First-principles data

The etch step (*O)3Si(OH) + HCl(g) → (*O)2SiCl(OH) + *OH (HCl breaking the Si-O back bond) on hydroxylated α-quartz SiO2(10-10) with 7.6 vicinal silanols nm⁻² (computational cell spanning 1.31 nm² in the surface plane) was studied in r2SCAN+rVV10, where its ΔZPE‡ (relative to the adsorbed state) equals 0.05 eV, its ΔZPE (separated reactants → TS) equals 0.10 eV, its zero-point contribution to the adsorption energy of the reactant equals 0.06 eV and its ZPE correction to the reaction energy (separated reactants → product) equals 0.12 eV.